Calculated properties

r2SCAN+rVV10 predicts that SrIn2NpBr8 (P2/m) has an electron effective mass mn* (density of states) of 13 m_0, a Nc at 300 K of 1.2e+21 cm⁻³, an energy separation to the next conduction band of the same spin of 0.00 eV, a mh of 3.9 m_0, a mh* (DOS) of 4.3 m_0 and an effective density of states in the valence band at 300 K of 2.3e+20 cm⁻³.

DFT-r2SCAN predicts that ThNiIn (P-62m) has a width of the hyperbolic region of 0.00 eV and an average interband dielectric loss factor ε″ over the 800–2500 nm band of 38.

r2SCAN+rVV10 shifted to the HSE06 gap predicts that ordered GeBr0.5Cl1.5 (C2/m) has a refractive index at 589 nm in a direction 14° from the a axis of 2.04, a refractive index (589 nm, 46° from c) of 2.24 and a n (E ∥ b, λ = 589 nm) of 2.28.

DFT-r2SCAN gives KEuSiS4 (P21/m) a local magnetic moment on Eu of 6.39 μ_B.

DFT-r2SCAN gives Fe2RhIr6 (P-1) an elastic stiffness C11 of 517 GPa, an elastic stiffness C12 of 199 GPa, an elastic stiffness C13 of 193 GPa, an elastic stiffness C22 of 509 GPa, an elastic stiffness C23 of 185 GPa and an elastic stiffness C33 of 544 GPa.

DFT-r2SCAN predicts that Y2Mo4O15 (P21/c) has an average Bader charge of Y of 2.36 e, an average Bader charge of Mo of 2.77 e and an average Bader charge of O of -1.05 e.

DFT-r2SCAN predicts that orthorhombic barium metaniobate (C2221) has an energy separation between the two highest valence bands of 0.00 eV.

DFT-r2SCAN gives FeNi3 (C2/m) a Vzz(Fe) of -2.70 ×10²¹ V/m² and an EFG asymmetry (Fe) of 0.46.

r2SCAN+rVV10 predicts that AuSn4Sb5 (I4/mmm) has a Fermi-level DOS including spin-orbit effects of 0.49 per eV per atom.

DFT-r2SCAN predicts that TbNiGa (Pnma) has a mean Bader basin volume V_Bader of Tb of 17.0 Å3, a mean Bader basin volume V_Bader of Ni of 17.8 Å3 and a mean Bader basin volume V_Bader of Ga of 18.5 Å3.

r2SCAN+rVV10 predicts that chalcopyrite lithium aluminum ditelluride has a Vzz(Li) of 0.051 ×10²¹ V/m², an EFG asymmetry (Li) of 0.00, a magnitude of CQ(Li) of 0.049 MHz, a highest NQR transition frequency for Li of 0.024 MHz, a Vzz(Al) of 0.123 ×10²¹ V/m² and an EFG asymmetry (Al) of 0.00.

DFT-r2SCAN predicts that RuCuZn4 (Cmmm) has a ΔHf of -0.05 eV per atom.

DFT-r2SCAN predicts that Mg4Pt3Au (P4/mmm) has an elastic shear modulus of 55.3 GPa, an elastic modulus of 144 GPa, a Poisson coefficient of 0.30, a density ρ of 11.5 g/cm3, a bulk modulus (K) of 123 GPa and an AU of 0.97.

r2SCAN+U+rVV10 predicts that Cs2CuHgCl6 (I4/mmm) has an average Bader charge of Cs of 0.88 e, an average Bader charge of Cu of 0.99 e, an average Bader charge of Hg of 0.91 e and an average Bader charge of Cl of -0.61 e.

r2SCAN+U gives Sr6Ni2RuO12 (C2/m) a Ni 3d orbital occupancy per atom of 8.0, a centroid of the occupied Ni 3d PDOS (EF = 0) of -3.60 eV, a Ru 4d orbital occupancy per atom of 5.5, a centroid of the occupied Ru 4d PDOS (EF = 0) of -4.56 eV, an O 2p orbital occupancy per atom of 5.1 and a centroid of the occupied O 2p PDOS (EF = 0) of -2.24 eV.

DFT-r2SCAN gives PbAlO(BO3) (Pbcn) a hole effective mass along b of 0.91 m_0, a hole effective mass along the c axis of 1.4 m_0 and an a-axis hole effective mass of 2.4 m_0.

DFT-r2SCAN predicts that Ba2PdAuIn4 (Amm2) has a worst-axis resistivity scaling figure of merit ρ0 × λ of 24.9 ×10⁻¹⁶ Ω m².

r2SCAN+rVV10 predicts that Ba2La2Sb2O (I4/mmm) has a reflectance at 450 nm of 34 %, a reflectance at 550 nm of 35 %, a reflectance at 633 nm of 27 % and a reflectance at 650 nm of 26 %.

DFT-HSE06 predicts that Rb2ReI4Br2 (C2/m) has a computed minimum vertical gap between the valence and conduction bands of 2.27 eV.

DFT-r2SCAN predicts that La3Y3Al22 (Cm) has a plasma frequency of 3.43 eV, a √⟨v_F²⟩ of 5.69 ×10⁵ m/s, a product of resistivity and mean free path of 26.7 ×10⁻¹⁶ Ω m², a minimum plasma frequency of 3.30 eV, a plasma frequency along the direction where it is highest of 3.50 eV and a ρλ product along the best axis of 24.6 ×10⁻¹⁶ Ω m².

DFT-r2SCAN predicts that MgHf2Al3 (P63/mmc) has a CIE 1976 lightness of 80, a CIE a* of -1, a b* (CIELAB color) of 2 and a chroma (C*ab) of 2.

DFT-r2SCAN gives Ce2AcNpO8 (Pmmm) a hole effective mass along b of 24 m_0, a hole effective mass along the c axis of 34 m_0 and an a-axis hole effective mass of 43 m_0.

DFT-r2SCAN gives YPdSn (P-62m) a computed E_gap with SO coupling of 0.00 eV.

r2SCAN+rVV10 predicts that SrCaNiGa (R3m) has a Vzz(Sr) of -2.46 ×10²¹ V/m², an EFG asymmetry (Sr) of 0.00, a magnitude of CQ(Sr) of 18.1 MHz, a highest NQR transition frequency for Sr of 3.02 MHz, a Vzz(Ca) of 0.22 ×10²¹ V/m² and an EFG asymmetry (Ca) of 0.00.